When rhombohedral InGa4N2As3 (11-20) [No. 160] (film 5.6 angstroms in thickness) is calculated with r2SCAN meta-GGA (remark: doubtful: the cell's symmetry or starting geometry may have kept it from a lower structure), the average nearest-neighbor distance is 2.201 angstrom, the film thickness (nucleus to nucleus) is 4.947 angstrom and the minimum nearest-neighbour distance is 1.873 angstrom.
We ran DFT (PBEsol) on orthorhombic Ir2Ni5Ga (110) [No. 69] (film 10.4 angstroms in thickness) and found that its average nearest-neighbor distance is 2.501 angstrom, its film thickness (nucleus to nucleus) is 8.590 angstrom and its minimum nearest-neighbour distance is 2.476 angstrom.
When tetragonal Y5RhAu4 (110) [No. 123] (film 7.5 angstroms in thickness) is calculated with r2SCAN meta-GGA, the average nearest-neighbor distance is 2.961 angstrom, the film thickness (nucleus to nucleus) is 5.096 angstrom and the minimum nearest-neighbour distance is 2.744 angstrom.
When tetragonal LiAg3Cl4 (100) [No. 121] (film 11.6 angstroms in thickness) is calculated with HSE06 hybrid DFT, the average nearest-neighbor distance is 2.396 angstrom, the film thickness (nucleus to nucleus) is 11.91 angstrom and the minimum nearest-neighbour distance is 2.259 angstrom.
We ran DFT (PBEsol) on the (100) surface of V4Pd [Fmmm] (7.7 Å film) and found that its average nearest-neighbor distance is 2.428 angstrom, its film thickness (nucleus to nucleus) is 6.582 angstrom and its minimum nearest-neighbour distance is 2.339 angstrom.
When cubic CaMgYZn (110) [No. 216] (film 7.8 angstroms in thickness) is calculated with r2SCAN meta-GGA, the average nearest-neighbor distance is 3.093 angstrom, the film thickness (nucleus to nucleus) is 5.769 angstrom and the minimum nearest-neighbour distance is 2.933 angstrom.
We ran HSE06 hybrid DFT on monoclinic Bi3AsS3 (010) [No. 11] (film 8.2 angstroms in thickness) and found that its average nearest-neighbor distance is 2.603 angstrom, its film thickness (nucleus to nucleus) is 6.419 angstrom and its minimum nearest-neighbour distance is 2.489 angstrom.
We ran r2SCAN meta-GGA on monoclinic YScN2 (010) [No. 12] (film 14.9 angstroms in thickness) and found that its average nearest-neighbor distance is 2.229 angstrom, its film thickness (nucleus to nucleus) is 13.41 angstrom and its minimum nearest-neighbour distance is 2.107 angstrom.
When the (100) surface of Ag8Sb [I4/mmm] (17.4 Å film) is calculated with r2SCAN meta-GGA, the average nearest-neighbor distance is 2.847 angstrom, the film thickness (nucleus to nucleus) is 15.83 angstrom and the minimum nearest-neighbour distance is 2.784 angstrom.
When the (010) surface of La3Ni4Ga2 [C2/m] (4.2 Å film) is calculated with r2SCAN meta-GGA, the average nearest-neighbor distance is 2.499 angstrom, the film thickness (nucleus to nucleus) is 2.992 angstrom and the minimum nearest-neighbour distance is 2.383 angstrom.
When orthorhombic Pd2Ni (010) [No. 71] (film 9.2 angstroms in thickness) is calculated with r2SCAN meta-GGA, the average nearest-neighbor distance is 2.592 angstrom, the film thickness (nucleus to nucleus) is 7.258 angstrom and the minimum nearest-neighbour distance is 2.561 angstrom.
We ran HSE06 hybrid DFT on monoclinic In2HfCl2Br4 (110) [No. 12] (film 11.7 angstroms in thickness) and found that its average nearest-neighbor distance is 2.693 angstrom, its film thickness (nucleus to nucleus) is 9.401 angstrom and its minimum nearest-neighbour distance is 2.435 angstrom.
We ran DFT (PBEsol) on orthorhombic HgGeSe (100) [No. 31] (film 11.6 angstroms in thickness) and found that its average nearest-neighbor distance is 2.627 angstrom, its film thickness (nucleus to nucleus) is 9.859 angstrom and its minimum nearest-neighbour distance is 2.436 angstrom.
When the (10-10) surface of Y3IrPd2Al3 [P-62m] (18.1 Å film) is calculated with r2SCAN meta-GGA, the average nearest-neighbor distance is 2.713 angstrom, the film thickness (nucleus to nucleus) is 16.91 angstrom and the minimum nearest-neighbour distance is 2.591 angstrom.
We ran r2SCAN meta-GGA on tetragonal ZrMnGe (001) [No. 139] (film 13.5 angstroms in thickness) and found that its average nearest-neighbor distance is 2.686 angstrom, its film thickness (nucleus to nucleus) is 11.43 angstrom and its minimum nearest-neighbour distance is 2.634 angstrom.
When orthorhombic Ti3Ge (100) [No. 63] (film 9.0 angstroms in thickness) is calculated with r2SCAN meta-GGA, the average nearest-neighbor distance is 2.649 angstrom, the film thickness (nucleus to nucleus) is 8.627 angstrom and the minimum nearest-neighbour distance is 2.609 angstrom.
When rhombohedral BaAgF6 (11-20) [No. 166] (film 11.3 angstroms in thickness) is calculated with r2SCAN meta-GGA, the average nearest-neighbor distance is 2.078 angstrom, the film thickness (nucleus to nucleus) is 10.31 angstrom and the minimum nearest-neighbour distance is 1.919 angstrom.
When an ultrathin sheet of orthorhombic BiSbSe3 [No. 31] (3L) is calculated with r2SCAN+D3(BJ), the average nearest-neighbor distance is 2.694 angstrom, the thickness t measured between outermost atomic centres is 17.49 angstrom and the mean spacing of neighbouring layers is 6.097 angstrom.
When tetragonal Ti2CrRh (110) [No. 123] (film 8.5 angstroms in thickness) is calculated with r2SCAN meta-GGA, the average nearest-neighbor distance is 2.600 angstrom, the film thickness (nucleus to nucleus) is 6.600 angstrom and the minimum nearest-neighbour distance is 2.560 angstrom.
When rhombohedral Co4ZnGa3 (11-20) [No. 166] (film 4.0 angstroms in thickness) is calculated with DFT (PBEsol), the average nearest-neighbor distance is 2.423 angstrom, the film thickness (nucleus to nucleus) is 2.808 angstrom and the minimum nearest-neighbour distance is 2.357 angstrom.
When tetragonal InSn (110) [No. 141] (film 3.4 angstroms in thickness) is calculated with r2SCAN meta-GGA, the average nearest-neighbor distance is 3.018 angstrom, the film thickness (nucleus to nucleus) is 1.214 angstrom and the minimum nearest-neighbour distance is 3.018 angstrom.
When tetragonal Fe5Pt2Pd2Ni (110) [No. 99] (film 3.7 angstroms in thickness) is calculated with DFT (PBEsol), the average nearest-neighbor distance is 2.472 angstrom, the film thickness (nucleus to nucleus) is 1.901 angstrom and the minimum nearest-neighbour distance is 2.318 angstrom.
We ran r2SCAN meta-GGA on the (100) surface of MgLaCuGa2 [I-4m2] (4.3 Å film) and found that its average nearest-neighbor distance is 2.593 angstrom, its film thickness (nucleus to nucleus) is 3.761 angstrom and its minimum nearest-neighbour distance is 2.404 angstrom.
When rhombohedral Sr2BiI (11-20) [No. 166] (film 9.7 angstroms in thickness) is calculated with HSE06 hybrid DFT, the average nearest-neighbor distance is 3.290 angstrom, the film thickness (nucleus to nucleus) is 7.885 angstrom and the minimum nearest-neighbour distance is 3.222 angstrom.